rock salt caesium hydride, (1 1 1) facet, outermost layer half a layer of Cs, subsurface H by r2SCAN+rVV10 → mean in-plane tensile surface stress -0.1 N/m
intermetallic YbHgPb [P63/mmc], (11-20) facet, outermost layer YbHgPb, subsurface YbHgPb by r²SCAN → mean in-plane tensile surface stress 1.9 N/m
Ba2GeSb4S10 [P42/mbc], (1 0 1) facet, outermost layer S, subsurface half a layer of Ba, half a layer of S, half a layer of Ba, SbS, Sb and SbS by r2SCAN+rVV10 → mean in-plane tensile surface stress -0.2 N/m
Tl5Te2Cl [I4/mcm], (0 0 1) facet, outermost layer half a layer of Cl, subsurface 2 Tl by r2SCAN+rVV10 → mean in-plane tensile surface stress 0.1 N/m
scandium nickel silicide Sc2Ni3Si [P63/mmc], (10-12) facet, outermost layer Sc, subsurface 2 Ni, Sc and Ni by r²SCAN → mean in-plane tensile surface stress 1.6 N/m
NiAs-type SnCu, (10-11) facet, outermost layer half a layer of Cu, subsurface Sn by r²SCAN → mean in-plane tensile surface stress 0.1 N/m
PtPS4 [P-1], (1 1 0) facet, outermost layer S, subsurface S and S by r2SCAN+rVV10 → mean in-plane tensile surface stress 0.0 N/m
niobium molybdenum antimonide Nb4MoSb4 [I4/m], (1 1 0) facet, outermost layer Sb, subsurface Nb by r²SCAN → mean in-plane tensile surface stress -0.2 N/m
Li2Rb2GeO4 [P-1], (0 1 0) facet, outermost layer Li, subsurface Rb, O and O by r²SCAN → mean in-plane tensile surface stress 0.1 N/m
intermetallic Zr5Pt3 [P63/mcm], (0001) facet, outermost layer half a layer of Zr, subsurface Zr3Pt3 by r²SCAN → mean in-plane tensile surface stress 1.8 N/m
Cu2AgSbSe4 [I-42m], (1 0 2) facet, outermost layer 2 Se, subsurface AgCu2Sb by r²SCAN → mean in-plane tensile surface stress 0.6 N/m
intermetallic TaNb2Mn3 [P4/mmm], (1 0 3) facet, outermost layer TaNb2Mn3, subsurface TaNb2Mn3 by r²SCAN → mean in-plane tensile surface stress 3.9 N/m
TiAl3-type Pd3V, (1 0 1) facet, outermost layer half a layer of Pd, subsurface Pd and V by r²SCAN → mean in-plane tensile surface stress 2.2 N/m
intermetallic BaPd3Cu2 [P6/mmm], (10-11) facet, outermost layer half a layer of Pd, subsurface Cu by r²SCAN → mean in-plane tensile surface stress 0.7 N/m
Ba2TiO4 [P21/c], (010) surface, ending in half a plane of Ba2O2 over Ba, 2 O, Ti, O, O, Ti, 2 O, Ba and Ba2O2 by r²SCAN → mean in-plane tensile surface stress 0.5 N/m
CuGa3P2Se2 [P-4m2], (001) surface, ending in half a plane of Cu over Se by r²SCAN → mean in-plane tensile surface stress -0.2 N/m
titanium tin oxide Ti3SnO8 [Immm], (0 1 0) facet, outermost layer 2 O, subsurface Ti3SnO4 by r²SCAN → mean in-plane tensile surface stress 1.1 N/m
Y3In5 [Cmcm], (110) surface, ending in In over In and 2 Y by r²SCAN → mean in-plane tensile surface stress 0.8 N/m
silver bismuth fluoride AgBiF4 [I41/amd], (1 1 0) facet, outermost layer 2 F, subsurface AgBi by r²SCAN → mean in-plane tensile surface stress 0.2 N/m
Ni9AlB8 [Cmcm], (110) surface, ending in B over Ni3B2 by r²SCAN → mean in-plane tensile surface stress 4.3 N/m
ZnSrPF [P4/nmm], (1 0 1) facet, outermost layer Sr, subsurface ZnF by r²SCAN → mean in-plane tensile surface stress 0.3 N/m
half-Heusler PtMnSb, (1 1 0) facet, outermost layer PtMnSb, subsurface PtMnSb by r²SCAN → mean in-plane tensile surface stress 1.0 N/m
intermetallic YCoGa [Pnma], (0 0 1) facet, outermost layer Y, subsurface Ga by r²SCAN → mean in-plane tensile surface stress 1.5 N/m
SrNi2Sb2 [I4/mmm], (103) surface, ending in Ni over Sb by r²SCAN → mean in-plane tensile surface stress 0.6 N/m
Nb3VO8 [Cm], (010) surface, ending in Nb3VO8 over Nb3VO8 by r²SCAN → mean in-plane tensile surface stress 1.7 N/m
barium gadolinium iron oxide BaGdFe2O5 [Pmma], (2 0 1) facet, outermost layer half a layer of Ba, subsurface 2 O by r2SCAN+U → mean in-plane tensile surface stress 2.1 N/m
SmPdSb [P63/mmc], (0001) surface, ending in half a plane of Sm over PdSb by r²SCAN → mean in-plane tensile surface stress -0.4 N/m
SbTeSe [C2/m], (20-1) surface, ending in SbTeSe over SbTeSe by r2SCAN+rVV10 → mean in-plane tensile surface stress -0.2 N/m
C18H30CdN4O6S2 [P-1], (1 1 1) facet, outermost layer 2 H, subsurface OH (out of OH2), H (out of OH2) and C by r2SCAN+rVV10 → mean in-plane tensile surface stress 0.1 N/m
NiAs-type chromium(II) telluride, (10-12) facet, outermost layer Te, subsurface 2 Cr by r²SCAN → mean in-plane tensile surface stress 1.5 N/m
intermetallic CoGa2Al [Cmcm], (0 0 1) facet, outermost layer Ga, subsurface CoAl by r²SCAN → mean in-plane tensile surface stress 1.9 N/m
bismuth indium telluride BiIn3Te2 [I4/mmm], (0 0 1) facet, outermost layer Te, subsurface In by r2SCAN+rVV10 → mean in-plane tensile surface stress 1.2 N/m